PBEsol gives the monoclinic ordered Na0.5Li0.5AlO2 (010) surface (C2/m) (4.3 Å thick layer) a mean distance to the nearest neighbour of 1.900 Å, a distance between the film's outermost nuclei of 3.543 Å and a shortest distance between two atoms of 1.743 Å. r2SCAN gives the (100) surface of SnHfO4 (Cmmm) (10.2 Å film) a mean distance to the nearest neighbour of 2.016 Å, a distance between the film's outermost nuclei of 9.315 Å and a shortest distance between two atoms of 1.957 Å. LDA predicts that the hexagonal Mo1 P1 (11-20) surface (P-6m2) (8.0 Å thick layer) has a mean distance to the nearest neighbour of 2.391 Å, a distance between the film's outermost nuclei of 6.595 Å and a shortest distance between two atoms of 2.360 Å. PBE predicts that the trigonal Al2 Ga1 Si1 Sr1 (11-20) surface (P-3m1) (6.3 Å thick layer) has a mean distance to the nearest neighbour of 2.641 Å, a distance between the film's outermost nuclei of 4.539 Å and a shortest distance between two atoms of 2.461 Å. PBEsol gives a thin film exposing the (101) face of Mo1 Ni1 (film thickness ~11 Å, {111}-oriented with respect to the parent cubic axes, Ag in place of the outermost Ni) a mean distance to the nearest neighbour of 2.534 Å, a height between the outermost atoms of 9.941 Å and a distance from a replaced site to the nearest atom of the rest of the film of 2.762 Å. PBE predicts that the tetragonal Co1 Fe1 Ni1 (100) surface (I4mm) (3.7 Å thick layer) has a mean distance to the nearest neighbour of 2.352 Å, a distance between the film's outermost nuclei of 2.384 Å and a shortest distance between two atoms of 2.213 Å. PBEsol predicts that the monoclinic ordered PtSe0.5Te1.5 (010) surface (Cm) (6.0 Å thick layer) has a mean distance to the nearest neighbour of 2.556 Å, a distance between the film's outermost nuclei of 3.910 Å and a shortest distance between two atoms of 2.438 Å. PBEsol predicts that the monoclinic Ge1 O4 Ti1 (001) surface (P21/c) (4.9 Å thick layer) has a mean distance to the nearest neighbour of 1.800 Å, a distance between the film's outermost nuclei of 3.991 Å and a shortest distance between two atoms of 1.783 Å. rev-vdW-DF2 gives a nanosheet of monoclinic Cr1 Mn1 P2 S6 (C2) (thickness of 2 layers) a mean distance to the nearest neighbour of 2.149 Å, a height between the outermost atoms of 9.380 Å and a mean spacing of the layers of 6.281 Å. PBE gives the trigonal ordered Ga0.5Al0.5As0.5Sb0.5 (11-20) surface (P3m1) (6.3 Å thick layer) a mean distance to the nearest neighbour of 2.520 Å, a distance between the film's outermost nuclei of 4.904 Å and a shortest distance between two atoms of 2.447 Å. PBE predicts that the tetragonal N1 Ru1 V1 (100) surface (I-4m2) (4.0 Å thick layer) has a mean distance to the nearest neighbour of 1.976 Å, a distance between the film's outermost nuclei of 2.569 Å and a shortest distance between two atoms of 1.886 Å. LDA predicts that the (100) surface of Al3P2As (Imm2) (5.8 Å film) has a mean distance to the nearest neighbour of 2.348 Å, a distance between the film's outermost nuclei of 4.420 Å and a shortest distance between two atoms of 2.313 Å. PBEsol gives the MoPt2-type VNi2 (001) surface (18.8 Å thick layer) a mean distance to the nearest neighbour of 2.477 Å, a distance between the film's outermost nuclei of 17.40 Å and a shortest distance between two atoms of 2.469 Å. r2SCAN gives the tetragonal Al3 Cu1 Ni1 Pt1 (110) surface (P4mm) (6.3 Å thick layer) a mean distance to the nearest neighbour of 2.510 Å, a distance between the film's outermost nuclei of 4.498 Å and a shortest distance between two atoms of 2.392 Å. PBEsol predicts that the (10-10) surface of HfN (P63/mmc) (5.4 Å film) has a mean distance to the nearest neighbour of 2.163 Å, a distance between the film's outermost nuclei of 3.994 Å and a shortest distance between two atoms of 2.143 Å. PBEsol gives the orthorhombic B1 Fe1 (001) surface (Pnma) (7.9 Å thick layer) a mean distance to the nearest neighbour of 1.905 Å, a distance between the film's outermost nuclei of 6.919 Å and a shortest distance between two atoms of 1.680 Å. PBEsol gives the (100) surface of Li2CaSiO4 (I-42m) (5.0 Å film) a mean distance to the nearest neighbour of 1.774 Å, a distance between the film's outermost nuclei of 4.295 Å and a shortest distance between two atoms of 1.621 Å. PBE predicts that the monoclinic Hf1 N6 Zr5 (100) surface (C2/m) (20.7 Å thick layer) has a mean distance to the nearest neighbour of 2.256 Å, a distance between the film's outermost nuclei of 18.52 Å and a shortest distance between two atoms of 2.168 Å. PBEsol predicts that a thin film exposing the (0001) face of Al3 Ni2 (approx. thickness 10 Å, Ti instead of the outermost Al) has a mean distance to the nearest neighbour of 2.404 Å, a height between the outermost atoms of 8.183 Å and a distance from a replaced site to the nearest atom of the rest of the film of 2.362 Å. PBEsol predicts that the rhombohedral ordered Cd0.4Zn0.6S (11-20) surface (R3m) (7.8 Å thick layer) has a mean distance to the nearest neighbour of 2.315 Å, a distance between the film's outermost nuclei of 6.520 Å and a shortest distance between two atoms of 2.246 Å. r2SCAN predicts that the orthorhombic Nb1 Si4 W1 (100) surface (Cmmm) (4.6 Å thick layer) has a mean distance to the nearest neighbour of 2.506 Å, a distance between the film's outermost nuclei of 2.676 Å and a shortest distance between two atoms of 2.446 Å. PBE gives the trigonal Mo1 N2 Ti1 (10-10) surface (P-3m1) (9.9 Å thick layer) a mean distance to the nearest neighbour of 2.091 Å, a distance between the film's outermost nuclei of 8.702 Å and a shortest distance between two atoms of 1.978 Å. PBEsol predicts that the tetragonal ordered Al0.2Sc0.8N (100) surface (I4/m) (6.9 Å thick layer) has a mean distance to the nearest neighbour of 2.049 Å, a distance between the film's outermost nuclei of 6.657 Å and a shortest distance between two atoms of 1.977 Å. PBEsol predicts that the Mg1 O1 (110) surface (10.4 Å thick layer) has a mean distance to the nearest neighbour of 2.051 Å, a distance between the film's outermost nuclei of 8.849 Å and a shortest distance between two atoms of 2.007 Å.